DFT results

* ordered MnSi1.5Ge0.5 (Amm2, #38): MS0 (remark: doubtful: it includes the strain energy of another functional's geometry) enthalpy of mixing ΔH_mix from the I4/mmm end members MnSi2 and MnGe2 25.91 meV atom⁻¹
* MnSiGe (Fmm2, #42): PET-OMat-S (machine-learned potential) enthalpy of mixing ΔH_mix from the I4/mmm end members MnSi2 and MnGe2 49.91 meV atom⁻¹